Computed values

Q: What does r2SCAN give for Ti6FeP2 [P-62m, No. 189]?
A: The free-carrier plasma frequency is 1.65 eV, the Fermi velocity vF (rms) is 1.56 ×10⁵ m/s, the ρ0 × λ is 32.3 ×10⁻¹⁶ Ω m², the minimum unscreened plasma frequency is 1.24 eV, the highest plasma frequency ωp in any direction is 2.25 eV and the ρλ product along the best axis is 19.4 ×10⁻¹⁶ Ω m².

Task: estimate the r²SCAN+rVV10 result for In5Bi2 [C2/m, No. 12].
Answer: free-carrier plasma frequency 4.91 eV, Fermi velocity vF (rms) 7.65 ×10⁵ m/s, ρ0 × λ 16.7 ×10⁻¹⁶ Ω m², minimum unscreened plasma frequency 4.59 eV, highest plasma frequency ωp in any direction 5.46 eV and ρλ product along the best axis 14.4 ×10⁻¹⁶ Ω m²

Task: estimate the r2SCAN result for FeNi4Pt7 [P-1, No. 2].
Answer: free-carrier plasma frequency 4.26 eV, Fermi velocity vF (rms) 3.46 ×10⁵ m/s, ρ0 × λ 11.7 ×10⁻¹⁶ Ω m², minimum unscreened plasma frequency 3.90 eV, highest plasma frequency ωp in any direction 4.72 eV and ρλ product along the best axis 10.1 ×10⁻¹⁶ Ω m²

Task: estimate the r2SCAN result for CaMg6Ag4 [P-6m2].
Answer: free-carrier plasma frequency 5.45 eV, Fermi velocity vF (rms) 7.38 ×10⁵ m/s, ρ0 × λ 13.1 ×10⁻¹⁶ Ω m², minimum unscreened plasma frequency 4.64 eV, highest plasma frequency ωp in any direction 6.79 eV and ρλ product along the best axis 9.34 ×10⁻¹⁶ Ω m²